First-principles data

β-lead monoxide (Pbcm, #57) by GLLB-SC → computed E_g,dir − E_g (GLLB-SC) 0.24 eV